DFT results

We ran DFT-r2SCAN on Sr3AlGaAs4 in C2 and found that its directionally averaged hole effective mass (harmonic mean) is 0.295 m_0 and its E_mix (ref. Sr3Ga2As4 and Sr3Al2As4, both C2/c) is 0.591 meV atom⁻¹.
When In2BiSbO8 in No. 71 is calculated with rSCAN (remark: doubtful: the gap is so narrow that the bands may be inverted), the directionally averaged hole effective mass (harmonic mean) is 1.541 m_0.
We ran DFT-PBEsol on Cs2LaAgI6 in No. 164 and found that its directionally averaged hole effective mass (harmonic mean) is 1.040 m_0.
We ran DFT (LDA) on Sr2Sn3O8 in No. 12 (remark: doubtful) and found that its directionally averaged hole effective mass (harmonic mean) is 6.189 m_0.
When HfZr2S3Se3 in R3 is calculated with rev-vdW-DF2, the directionally averaged hole effective mass (harmonic mean) is 0.294 m_0.
We ran SCAN+rVV10 on Cs2SnBr3ClI2 in No. 42 (remark: doubtful) and found that its directionally averaged hole effective mass (harmonic mean) is 1.102 m_0.
When GdNbO4 in C2/c is calculated with DFT (LDA), the directionally averaged hole effective mass (harmonic mean) is 1.633 m_0 and the maximum local spin moment is 6.870 μB.
We ran DFT (LDA) on MgZrIrAl in F-43m and found that its directionally averaged hole effective mass (harmonic mean) is 0.613 m_0.
When ScBiS3 in No. 11 is calculated with DFT-PBEsol, the directionally averaged hole effective mass (harmonic mean) is 0.612 m_0, the GH is 17.46 GPa, the Young's modulus E in the Hill approximation is 44.96 GPa, the polycrystalline Poisson's ratio ν (Hill average) is 0.288 and the aggregate compressional wave velocity VP is 3.539 km s⁻¹.
When Fr2KCl3 in No. 164 is calculated with SG4 (remark: doubtful), the directionally averaged hole effective mass (harmonic mean) is 2.487 m_0.
When AlAsO4 in No. 65 is calculated with DFT-r2SCAN, the directionally averaged hole effective mass (harmonic mean) is 1.278 m_0.
When InGaAl4SbAs5 in No. 8 is calculated with DFT-r2SCAN, the directionally averaged hole effective mass (harmonic mean) is 0.203 m_0 and the E_mix (ref. InGaAl4Sb6 and InGaAl4As6, both Cm) is 31.18 meV atom⁻¹.
We ran TASK on AlMg2SbO6 in No. 146 and found that its directionally averaged hole effective mass (harmonic mean) is 2.141 m_0.
We ran HLE17 on MgGaAlSe2Te2 in No. 5 (remark: doubtful) and found that its directionally averaged hole effective mass (harmonic mean) is 0.550 m_0.
When CrTe2I in C2/m is calculated with HISS, the directionally averaged hole effective mass (harmonic mean) is 0.301 m_0 and the maximum local spin moment is 3.518 μB.
We ran v2-sregTM on lithium niobate-type ZnGeO3 and found that its directionally averaged hole effective mass (harmonic mean) is 2.551 m_0.
When LiBaSr3B3N6 in No. 166 is calculated with DFT-HSE06, the directionally averaged hole effective mass (harmonic mean) is 0.759 m_0.
When KVCl6 in No. 216 is calculated with DFT-PBEsol (remark: doubtful), the directionally averaged hole effective mass (harmonic mean) is 1.532 m_0.
When Mo2Se3Te in No. 12 is calculated with rVV10, the directionally averaged hole effective mass (harmonic mean) is 1.196 m_0, the GH is 28.74 GPa, the Young's modulus E in the Hill approximation is 71.43 GPa and the polycrystalline Poisson's ratio ν (Hill average) is 0.243.
When SrPbScBiO6 in No. 146 is calculated with DFT-HSE06, the directionally averaged hole effective mass (harmonic mean) is 1.533 m_0.
We ran DFT-r2SCAN on Ba4Te3Se in No. 229 and found that its directionally averaged hole effective mass (harmonic mean) is 0.311 m_0.
When Sb4SeTe5 in No. 10 is calculated with HLE16, the directionally averaged hole effective mass (harmonic mean) is 0.163 m_0 and the median energy of optical transitions is 1.986 eV.
We ran DFT-PBEsol on K2ScInO4 in No. 10 (remark: doubtful) and found that its directionally averaged hole effective mass (harmonic mean) is 1.264 m_0.
When Pb2Ti4O9ClF in Cm is calculated with DFT-r2SCAN (remark: doubtful), the directionally averaged hole effective mass (harmonic mean) is 3.719 m_0.
We ran r2SCAN+D3(BJ) on InGa2TeSe2 in No. 8 and found that its directionally averaged hole effective mass (harmonic mean) is 0.269 m_0.
We ran DFT-HSE06 on TiSnPtS6 in No. 8 (remark: doubtful) and found that its directionally averaged hole effective mass (harmonic mean) is 0.807 m_0.
When CsK2At3 in P-3m1 is calculated with DFT-PBEsol, the directionally averaged hole effective mass (harmonic mean) is 0.958 m_0, the GH is 4.75 GPa, the Young's modulus E in the Hill approximation is 12.36 GPa, the elastic stiffness c11 is 16.17 GPa and the elastic stiffness c12 is 5.71 GPa.
We ran vdW-DF2 on ZnCN2 in No. 166 (remark: doubtful) and found that its directionally averaged hole effective mass (harmonic mean) is 0.968 m_0.
When Ga2PbBr6 in No. 146 is calculated with r2SCAN+D3(BJ), the directionally averaged hole effective mass (harmonic mean) is 1.087 m_0, the GH is 4.82 GPa, the Young's modulus E in the Hill approximation is 12.36 GPa, the elastic stiffness c11 is 20.05 GPa, the elastic stiffness c12 is 6.19 GPa and the elastic stiffness c13 is 3.51 GPa.
When Cd2STe in No. 122 is calculated with N12-SX, the directionally averaged hole effective mass (harmonic mean) is 0.326 m_0.
When InGa3ScAlN6 in No. 146 is calculated with DFT-PBEsol, the directionally averaged hole effective mass (harmonic mean) is 0.546 m_0 and the E_mix (ref. InGa3Al2N6 and InGa3Sc2N6, both R3) is 1.357 meV atom⁻¹.
We ran MS0 on BaSiTe3 in No. 2 (remark: doubtful) and found that its directionally averaged hole effective mass (harmonic mean) is 0.940 m_0.